First-principles data

formula, symmetry, case, method, remark, result
Co2AgAl3, P4/mmm, "(110) surface, 8.0 Å film", DFT (PBEsol), -, average nearest-neighbor distance ⟨d_NN⟩ 2.465 Å; separation of the film's two opposite outermost atomic planes 6.250 Å; separation of the closest pair of atoms 2.352 Å
GaIn2Zr, "I4/mmm, tetragonal", "neutral Zr-on-In antisite defect, calculated in a cell of 36 atoms", DFT (PBEsol), -, electronic DOS in a window of about ±0.4 eV centered on the Fermi energy 0.377 states/eV per atom
Ir4LaB4 (001), "P4_2/n, tetragonal", film thickness 5.9 Å, DFT (r2SCAN), -, electronic DOS in a window of about ±0.2 eV centered on the Fermi energy 0.421 states/eV per atom
Zn3RhCa2 (10-10), "P6_3/mmc, hexagonal", film thickness 13.8 Å, MACE-MPA-0 (machine-learned potential), -, surface energy 0.69 J m-2
Nb2CSTe, "P3m1, trigonal", "ultrathin sheet, 1-layer", HSE06+D3(BJ), -, computed band-gap energy 0.00 eV
Zr5CN4, "Immm, orthorhombic", -, DFT (r2SCAN), -, electronic DOS in a window of about ±0.2 eV centered on the Fermi energy 0.311 states/eV per atom
CdReMn2Ge2, "Cccm, orthorhombic", -, r²SCAN+rVV10, -, total magnetic moment per atom 1.19 Bohr magnetons per atom
ZnCoIr2 (100), "I-4m2, tetragonal", film thickness 5.5 Å, DFT (PBEsol), -, electronic DOS in a window of about ±0.2 eV centered on the Fermi energy 1.444 states/eV per atom; degree of spin polarisation around E_F -31.94 %; highest spin moment of any atom 1.462 Bohr magnetons
HgSbAs (11-20), "P3m1, trigonal", film thickness 21.8 Å, hybrid DFT (HSE06), -, work function φ 4.23 eV
Pt4W (110), "I4/m, tetragonal", film thickness 4.4 Å, hybrid DFT (HSE06), -, work function φ 5.43 eV
MoNb3Ta, "P-1, triclinic", "vanadium at the Ta position, 1 out of 6", hybrid DFT (HSE06), -, substitution energy E_sub 0.34 eV
BaCaGeS4, P21/m, "Cl substituting for S (site 1 of 3), 1 in 16", PET-OMat-S (machine-learned potential), -, substitution energy E_sub -0.33 eV
GaCa5Ge2, "I4/mcm, tetragonal", "Sn at the Ga position, 1 out of 4", DFT (PBEsol), "doubtful: the average over energy may be far from the value at the Fermi level itself, and can even change the other way", electronic DOS in a window of about ±0.4 eV centered on the Fermi energy 0.599 states/eV per atom
Cd2HgTe3, Cc, "Al substituting for Hg, 1 in 6", DFT (r2SCAN), -, cell parameter a 8.016 Å; lattice parameter b 13.87 Å; unit-cell edge length c 8.068 Å; average distance from the impurity site to the 4 nearest atoms 2.669 Å; ΔV_atom/V_atom -0.165 %
Ag2Pd2Sr7, "Imm2, orthorhombic", "neutral vacancy on the Ag sublattice (7-fold site), calculated in a cell of 33 atoms", DFT (r2SCAN), -, average nearest-neighbor outward relaxation at the defect site 0.034 Å; maximum change in position of a host atom 0.083 Å
Bi2HgRb2Cs2 (11-20), "R-3m, rhombohedral", film thickness 12.7 Å, hybrid DFT (HSE06), -, E_vac − E_VBM 2.88 eV
MgAgAs-type PtTiGe, -, "Ta at the Ge position, 1 out of 8", hybrid DFT (HSE06), -, computed width of the largest electronic gap close to E_F 0.764 eV; computed ε(lowest unoccupied) − ε(highest occupied) 0.000 eV; net spin magnetic moment per cell 1 Bohr magnetons; highest spin moment of any atom 0.224 Bohr magnetons
SnV3, "P4/mmm, tetragonal", -, HSEsol, -, electronic DOS in a window of about ±0.4 eV centered on the Fermi energy 0.654 states/eV per atom
Sc2ZrAl5, I4/mmm, "(100) surface, 8.2 Å film", mBEEF, -, computed band-gap energy 0.00 eV
ordered WSe0.5Te1.5, "Cm, monoclinic", "ultrathin sheet, 1-layer", HSEsol, -, computed band-gap energy 1.58 eV
Y2Fe3Si, P63/mmc, -, PET-OMat-S (machine-learned potential), -, K_0 79 GPa
Zr8C3N2, "C2/m, monoclinic", -, DFT (r2SCAN), -, cell parameter a 11.43 Å; lattice parameter b 6.596 Å; unit-cell edge length c 5.747 Å
BiSnIn3, "C2/m, monoclinic", -, DFT (r2SCAN), -, computed band-gap energy 0.00 eV
RuBe2 (10-10), "P6_3/mmc, hexagonal", film thickness 3.7 Å, DFT (r2SCAN), -, work function φ 4.61 eV
ZrTeS4, -, "Br substituting for S (next to 2 Te and 1 Zr) in a sheet, 1 in 48", HSE12s, "doubtful: the cells may differ in a second way, such as a distortion that only some of them made, so their differences needn't come from the stated change", conduction band minimum below the vacuum level 4.67 eV
VCo4Al5, P4/mmm, -, DFT (PBEsol), -, volume per atom 11.8 Å3/atom
Zr2HfSTe5, "Cm, monoclinic", "ultrathin sheet, 2-layer slab", r²SCAN+D3(BJ), -, work function φ 4.98 eV
CaAgGe2, Pnma, "Hf substituting for Ca, 1 in 8", DFT (r2SCAN), -, electronic DOS in a window of about ±0.4 eV centered on the Fermi energy 0.232 states/eV per atom
BaAs2Te2Se6 (110), "P-1, triclinic", film thickness 13.0 Å, HSEsol, -, computed lowest direct bandgap 1.611 eV
PtZr4Si, "P4/mcc, tetragonal", "neutral interstitial Pt, calculated in a cell of 24 atoms", hybrid DFT (HSE06), -, electronic DOS in a window of about ±0.4 eV centered on the Fermi energy 0.685 states/eV per atom
ordered KI0.75Cl0.25, "Pm-3m, cubic", -, DFT (r2SCAN), -, polycrystalline transverse sound velocity 1.587 km/s; Debye temperature from elastic constants 151.4 K
ZnMnSc6N2, "R32, rhombohedral", -, DFT (r2SCAN), -, total magnetic moment per atom 0.44 Bohr magnetons per atom